Calculated properties

antipolar orthorhombic (Pbca) ZrO2 with Tb on 12.5% of the cation sites and compensating vacancies on 3.12% of the O sites, stress-free, one quasi-random Zr28Tb4O62 cell by HSE06 on r2SCAN+rVV10 geometries (remark: not checked against measurements; a more distorted form of the stress-free polar phase is lower; 4f levels left out) → highest filled level relative to the polar Pca21 phase's (aligned at the anions) -0.06 eV, lowest empty level relative to the polar Pca21 phase's (aligned at the anions) 0.15 eV
monoclinic (P21/c) ZrO2 with Ca on 6.25% of the cation sites and Ta on 12.5% of the cation sites, stress-free, one quasi-random Zr26Ta4Ca2O64 cell by HSE06 on r2SCAN+rVV10 geometries (remark: not checked against measurements) → highest filled level relative to the polar Pca21 phase's (aligned at the anions) -0.05 eV, lowest empty level relative to the polar Pca21 phase's (aligned at the anions) -0.14 eV
P21/c monoclinic phase of ZrO₂ with Sr dopants on 6.25% of cation sites and Nb co-dopants on 12.5%, stress-free, Zr₂₆Nb₄Sr₂O₆₄ SQS supercell, one configuration by HSE06 on r2SCAN+rVV10 geometries (remark: not checked against measurements) → highest filled level relative to the polar Pca21 phase's (aligned at the anions) -0.03 eV, lowest empty level relative to the polar Pca21 phase's (aligned at the anions) -0.04 eV
antipolar orthorhombic (Pbca) Hf0.5Zr0.5O2 with La on 3.12% of the cation sites and H on 1.56% of the anion sites, stress-free, one quasi-random Zr16Hf15LaO63H cell by HSE06 on r2SCAN+rVV10 geometries (remark: not checked against measurements) → highest filled level relative to the polar Pca21 phase's (aligned at the anions) -0.05 eV, lowest empty level relative to the polar Pca21 phase's (aligned at the anions) -0.18 eV
antipolar orthorhombic (Pbca) ZrO2 with La on 3.12% of the cation sites and Cl on 1.56% of the anion sites, stress-free, one quasi-random Zr31LaO63Cl cell by HSE06 on r2SCAN+rVV10 geometries (remark: not checked against measurements) → highest filled level relative to the polar Pca21 phase's (aligned at the anions) -0.09 eV, lowest empty level relative to the polar Pca21 phase's (aligned at the anions) -0.11 eV
P42/nmc tetragonal ZrO₂, Ho on 12.5% of cation sites, compensating O vacancies on 3.12% of O sites, stress-free, Zr₂₈Ho₄O₆₂ SQS supercell, one configuration by HSE06 on r2SCAN+rVV10 geometries (remark: not checked against measurements; a more distorted form of the stress-free polar phase is lower; 4f levels left out) → highest filled level relative to the polar Pca21 phase's (aligned at the anions) -0.04 eV, lowest empty level relative to the polar Pca21 phase's (aligned at the anions) 0.57 eV
non-polar orthorhombic (Pbcn) HfO2 with Ca on 3.12% of the cation sites and Nb on 6.25% of the cation sites, stress-free, one quasi-random Hf29Nb2CaO64 cell by HSE06 on r2SCAN+rVV10 geometries (remark: not checked against measurements) → highest filled level relative to the polar Pca21 phase's (aligned at the anions) -0.33 eV, lowest empty level relative to the polar Pca21 phase's (aligned at the anions) 0.22 eV
tetragonal ZrO₂ (P42/nmc) doped with carbon on 3.12% of the anion sites, charge-balanced by oxygen vacancies on 3.12% of the O sites, relaxed lattice, Zr₃₂C₂O₆₀ simulation cell by HSE06 on r2SCAN+rVV10 geometries (remark: not checked against measurements) → highest filled level relative to the polar Pca21 phase's (aligned at the anions) -0.09 eV, lowest empty level relative to the polar Pca21 phase's (aligned at the anions) 0.44 eV
antipolar orthorhombic (Pbca) HfO2 with Al on 6.25% of the cation sites and H on 3.12% of the anion sites, stress-free, one quasi-random Hf30Al2O62H2 cell by HSE06 on r2SCAN+rVV10 geometries (remark: not checked against measurements) → highest filled level relative to the polar Pca21 phase's (aligned at the anions) -0.02 eV, lowest empty level relative to the polar Pca21 phase's (aligned at the anions) 0.00 eV
Hf₀.₇₅Zr₀.₂₅O₂ + 6.25 at.% Si (cation basis), orthorhombic Pbca, antipolar, stress-free, Hf₂₃Zr₇Si₂O₆₄ SQS supercell, one configuration by HSE06 on r2SCAN+rVV10 geometries (remark: not checked against measurements) → highest filled level relative to the polar Pca21 phase's (aligned at the anions) 0.14 eV, lowest empty level relative to the polar Pca21 phase's (aligned at the anions) -0.37 eV
P21/c monoclinic phase of ZrO₂ with Ca dopants on 3.12% of cation sites and Nb co-dopants on 6.25%, stress-free, Zr₂₉Nb₂CaO₆₄ SQS supercell, one configuration by HSE06 on r2SCAN+rVV10 geometries (remark: not checked against measurements) → highest filled level relative to the polar Pca21 phase's (aligned at the anions) -0.03 eV, lowest empty level relative to the polar Pca21 phase's (aligned at the anions) -0.05 eV
monoclinic (P21/c) Hf0.5Zr0.5O2 with Zn on 6.25% of the cation sites and W on 6.25% of the cation sites, stress-free, one quasi-random Hf14Zr14Zn2W2O64 cell by HSE06 on r2SCAN+rVV10 geometries (remark: not checked against measurements) → highest filled level relative to the polar Pca21 phase's (aligned at the anions) -0.03 eV, lowest empty level relative to the polar Pca21 phase's (aligned at the anions) -0.04 eV
antipolar orthorhombic (Pbca) ZrO2 with Nb on 6.25% of the cation sites and N on 3.12% of the anion sites, stress-free, one quasi-random Zr30Nb2O62N2 cell by HSE06 on r2SCAN+rVV10 geometries (remark: not checked against measurements) → highest filled level relative to the polar Pca21 phase's (aligned at the anions) 0.18 eV, lowest empty level relative to the polar Pca21 phase's (aligned at the anions) -0.09 eV